First-principles data

formula  case  functional  remark  result
reaction Ir(acac)(CO)2* → Ir(acac)(CO)* + CO* on Ir(111)  acac: acetylacetonate  r2SCAN+rVV10//rev-vdW-DF2  the same calculation in rev-vdW-DF2 missed its lab check  activation barrier from the adsorbed reactant 0.35 eV; energy of the transition state relative to the gas-phase reactant -3.22 eV
the reaction CH3CH2CH2* → CH3CH2CH* + H* on Si/Ti-terminated C54-TiSi2(131) (axes a < b < c)  -  rev-vdW-DF2  this method missed its lab check  activation barrier from the adsorbed reactant 0.75 eV
splitting of adsorbed SiIN(C(CH3)(NCH3))(CH3) into surface-bound SiI and N,N'-dimethylacetamidinate fragments on the CoSi2(111) face terminated by silicon  Me-amd: N,N'-dimethylacetamidinate  rev-vdW-DF2  this method missed its lab check  activation barrier from the adsorbed reactant 1.01 eV
hydrogen transfer from adsorbed MoO(OH)Br2 to the Si-terminated (10-11) surface of hexagonal MoSi2 to form adsorbed MoO2Br2  -  rev-vdW-DF2  this method missed its lab check  activation barrier from the adsorbed reactant 0.65 eV
the reaction CHCHC(O)CHCCHC* → CCHC(O)CHCCHC* + H* on Ru(0001)  -  optB88-vdW//rev-vdW-DF2  the same calculation in rev-vdW-DF2 missed its lab check  activation barrier from the adsorbed reactant 0.29 eV
the reaction SiI3* → SiI2* + I* on Si-terminated tetragonal WSi2(112)  -  optB88-vdW//rev-vdW-DF2  the same calculation in rev-vdW-DF2 missed its lab check  activation barrier from the adsorbed reactant 0.38 eV
reaction Sc(cyclo[CCHCHCHCH])(Me-amd)(Cp)* → Sc(Me-amd)(Cp)* + cyclo[CCHCHCHCH]* on Al/Sc-terminated Al3Sc(111)  Me-amd: N,N'-dimethylacetamidinate  r2SCAN+rVV10//rev-vdW-DF2  the same calculation in rev-vdW-DF2 missed its lab check  activation barrier from the adsorbed reactant 0.52 eV
splitting of an adsorbed SiH2SiH2 molecule into 2 SiH2 adspecies on Mo(111)  -  RPBE//rev-vdW-DF2  the barrier may be too low, as DFT didn't follow the whole path; the saddle is mainly another motion than the bond's breaking  activation barrier from the adsorbed reactant 0.70 eV
decomposition of surface-bound NBN to surface-bound BN and nitrogen adatom on Rh(211)  -  r2SCAN+rVV10//rev-vdW-DF2  the same calculation in rev-vdW-DF2 missed its lab check; the barrier may be too low, as DFT didn't follow the whole path; the slab's lower magnetic state isn't used  activation barrier from the adsorbed reactant 0.58 eV
decomposition of adsorbed C2H5 to adsorbed CH3 and adsorbed CH2 on the Cu(111) surface  -  optB88-vdW//rev-vdW-DF2  the same calculation in rev-vdW-DF2 missed its lab check  activation barrier from the adsorbed reactant 1.58 eV
reaction Ti(N(CH3)2)2Cp(NH)* → Ti(N(CH3)2)2CpN* + H* on N/Ti-terminated TiN(100)  -  rev-vdW-DF2  this method missed its lab check  activation barrier from the adsorbed reactant 1.55 eV
the reaction SiFCH3* → CH3* + SiF* on Si-terminated MnP-type RhSi(011) (axes b < a < c)  -  rev-vdW-DF2  this method missed its lab check  activation barrier from the adsorbed reactant 0.90 eV
decomposition of adsorbed CH3C(C)CH to adsorbed CH3CC and adsorbed CH on the W(110) surface  -  optB88-vdW//rev-vdW-DF2  the same calculation in rev-vdW-DF2 missed its lab check  activation barrier from the adsorbed reactant 0.42 eV
CH3CCHCCH2(ads) → CH2CCHCCH2(ads) + H(ads) on Al-terminated θ-phase CuAl2(001)  -  rev-vdW-DF2  this method missed its lab check  activation barrier from the adsorbed reactant 1.03 eV
reaction SiHOH* → SiOH* + H* on Ru/Si-terminated CsCl-type RuSi(110)  -  rev-vdW-DF2  this method missed its lab check  activation barrier from the adsorbed reactant 0.62 eV
surface reaction CCHCC_ads → CHC_ads + C2_ads at the Al/Co-terminated (110) surface of CoAl  -  RPBE//rev-vdW-DF2  -  activation barrier from the adsorbed reactant 1.32 eV
reaction star-C4* → CCC* + C* on Al-terminated γ-TiAl(110)  star-C4: three bare carbon atoms around a fourth  RPBE//rev-vdW-DF2  -  activation barrier from the adsorbed reactant 1.09 eV
C2H5(ads) → CH3(ads) + CH2(ads) on TiSi(210) (Si termination, cell axes b < c < a)  -  r2SCAN+rVV10//rev-vdW-DF2  the same calculation in rev-vdW-DF2 missed its lab check  activation barrier from the adsorbed reactant 1.51 eV
reaction Ir(CH3C(O)CHC(CH2)O)(CO)2* → Ir(CO)2* + CH3C(O)CHC(CH2)O* on Si-terminated IrSi(011) (axes b < a < c)  -  RPBE//rev-vdW-DF2  a bond is so stretched that an adsorbate may be little more than its pieces  activation barrier from the adsorbed reactant 0.45 eV
decomposition of adsorbed SiHN(C(CH3)(NCH(CH3)2))(CH(CH3)2) to adsorbed N,N'-diisopropylacetamidinate and adsorbed SiH on the Ni termination of δ-Ni2Si(100) (indexed with b < a < c)  iPr-amd: N,N'-diisopropylacetamidinate  optB88-vdW//rev-vdW-DF2  the same calculation in rev-vdW-DF2 missed its lab check  activation barrier from the adsorbed reactant 0.77 eV
surface reaction Ir(CO)2_ads → Ir(CO)_ads + CO_ads at the Al/Ir-terminated (110) surface of IrAl  -  RPBE//rev-vdW-DF2  an earlier saddle may be higher  activation barrier from the adsorbed reactant 0.74 eV
splitting of C2H5* into CH3* and CH2* on the Al3Ti(110) surface with aluminum as the outermost layer  -  rev-vdW-DF2  this method missed its lab check  activation barrier from the adsorbed reactant 1.63 eV
elementary step SiH4* + * → SiH3* + H* on NiSi2(111) with Si termination  -  optB88-vdW//rev-vdW-DF2  the same calculation in rev-vdW-DF2 missed its lab check  activation barrier from the adsorbed reactant 0.89 eV; energy of the transition state relative to the gas-phase reactant 0.63 eV
decomposition of adsorbed CoO(CH2CHCH2) to adsorbed CoO and adsorbed CH2CHCH2 on the Co(0001) surface  -  optB88-vdW//rev-vdW-DF2  the same calculation in rev-vdW-DF2 missed its lab check  activation barrier from the adsorbed reactant 0.79 eV
splitting of an adsorbed N2H4 molecule into 2 NH2 adspecies on Ni(111)  -  RPBE//rev-vdW-DF2  -  activation barrier from the adsorbed reactant 0.51 eV; energy of the transition state relative to the gas-phase reactant 0.11 eV
splitting of CH3N(CH2)CH3* into N(CH3)2* and CH2* on the Al3Ta(110) surface with aluminum as the outermost layer  -  r2SCAN+rVV10//rev-vdW-DF2  the same calculation in rev-vdW-DF2 missed its lab check  activation barrier from the adsorbed reactant 1.72 eV